ZrGeO4 in Cmmm
functional: r²SCAN
hole effective mass m_h* harmonically averaged over directions: 1.709 m₀